Computed values

Compound; Space group; Method; Result
Fe₆NiRh; Cmmm; r2SCAN; "imaginary part of the interband dielectric function at 0.5 eV 44; imaginary part of the interband dielectric function at 0.75 eV 57; imaginary part of the interband dielectric function at 1 eV 31; imaginary part of the interband dielectric function at 1.25 eV 28; imaginary part of the interband dielectric function at 1.5 eV 22; imaginary part of the interband dielectric function at 2 eV 20"
Cu₄SnZn; F4̄3m; r2SCAN; "imaginary part of the interband dielectric function at 3 eV 11; imaginary part of the interband dielectric function at 5 eV 7.2"
BaCdSb₂; I4/mmm; r2SCAN+rVV10; "imaginary part of the interband dielectric function at 3 eV 17; imaginary part of the interband dielectric function at 5 eV 8.6"
Sr3Pd7Cu2; R-3m; r2SCAN; "imaginary part of the interband dielectric function at 0.5 eV 28; imaginary part of the interband dielectric function at 0.75 eV 19; imaginary part of the interband dielectric function at 1 eV 25; imaginary part of the interband dielectric function at 1.25 eV 40; imaginary part of the interband dielectric function at 1.5 eV 30; imaginary part of the interband dielectric function at 2 eV 22"
La6Zn5In; Cmmm; r2SCAN; "imaginary part of the interband dielectric function at 3 eV 8.5; imaginary part of the interband dielectric function at 5 eV 6.3"
ScRh7; Fm-3m; r2SCAN; "imaginary part of the interband dielectric function at 0.5 eV 228; imaginary part of the interband dielectric function at 0.75 eV 105; imaginary part of the interband dielectric function at 1 eV 71; imaginary part of the interband dielectric function at 1.25 eV 50; imaginary part of the interband dielectric function at 1.5 eV 39; imaginary part of the interband dielectric function at 2 eV 23"
Cu3PO4; I-42m; r2SCAN; "imaginary part of the interband dielectric function at 3 eV 1.1; imaginary part of the interband dielectric function at 5 eV 2.1"
In₅Mg₆Sb; P2/m; r2SCAN; "imaginary part of the interband dielectric function at 0.5 eV 146; imaginary part of the interband dielectric function at 0.75 eV 62; imaginary part of the interband dielectric function at 1 eV 38; imaginary part of the interband dielectric function at 1.25 eV 28; imaginary part of the interband dielectric function at 1.5 eV 21; imaginary part of the interband dielectric function at 2 eV 23"
Au₂In₅La₄; P2/m; r2SCAN; "imaginary part of the interband dielectric function at 0.5 eV 73; imaginary part of the interband dielectric function at 0.75 eV 52; imaginary part of the interband dielectric function at 1 eV 34; imaginary part of the interband dielectric function at 1.25 eV 28; imaginary part of the interband dielectric function at 1.5 eV 24; imaginary part of the interband dielectric function at 2 eV 17"
BaPdZn; P6̄m2; r2SCAN; "imaginary part of the interband dielectric function at 0.5 eV 33; imaginary part of the interband dielectric function at 0.75 eV 32; imaginary part of the interband dielectric function at 1 eV 22; imaginary part of the interband dielectric function at 1.25 eV 20; imaginary part of the interband dielectric function at 1.5 eV 18; imaginary part of the interband dielectric function at 2 eV 14"
Ba3Au4Sb2; C2/m; r2SCAN+rVV10; "imaginary part of the interband dielectric function at 0.5 eV 14; imaginary part of the interband dielectric function at 0.75 eV 9.4; imaginary part of the interband dielectric function at 1 eV 8.4; imaginary part of the interband dielectric function at 1.25 eV 7.5; imaginary part of the interband dielectric function at 1.5 eV 10; imaginary part of the interband dielectric function at 2 eV 14"
AlCuTb; P6̄2m; r2SCAN; "imaginary part of the interband dielectric function at 0.5 eV 46; imaginary part of the interband dielectric function at 0.75 eV 37; imaginary part of the interband dielectric function at 1 eV 33; imaginary part of the interband dielectric function at 1.25 eV 25; imaginary part of the interband dielectric function at 1.5 eV 26; imaginary part of the interband dielectric function at 2 eV 19"
Au₄Ca₅Pd; P4/mmm; r2SCAN; "imaginary part of the interband dielectric function at 0.5 eV 18; imaginary part of the interband dielectric function at 0.75 eV 9.1; imaginary part of the interband dielectric function at 1 eV 19; imaginary part of the interband dielectric function at 1.25 eV 11; imaginary part of the interband dielectric function at 1.5 eV 5.5; imaginary part of the interband dielectric function at 2 eV 6.6"
ThCr2Si2-type Co₂Si₂Sr; I4/mmm; r2SCAN; "imaginary part of the interband dielectric function at 3 eV 9.9; imaginary part of the interband dielectric function at 5 eV 6.7"
ordered MgIn₀.₈Al₀.₂; P4/mmm; r2SCAN; "imaginary part of the interband dielectric function at 0.5 eV 161; imaginary part of the interband dielectric function at 0.75 eV 48; imaginary part of the interband dielectric function at 1 eV 18; imaginary part of the interband dielectric function at 1.25 eV 8.6; imaginary part of the interband dielectric function at 1.5 eV 5.0; imaginary part of the interband dielectric function at 2 eV 29"
Sc4TiN5; I4/mmm; r2SCAN; "imaginary part of the interband dielectric function at 0.5 eV 25; imaginary part of the interband dielectric function at 0.75 eV 8.5; imaginary part of the interband dielectric function at 1 eV 3.1; imaginary part of the interband dielectric function at 1.25 eV 1.7; imaginary part of the interband dielectric function at 1.5 eV 1.3; imaginary part of the interband dielectric function at 2 eV 1.5"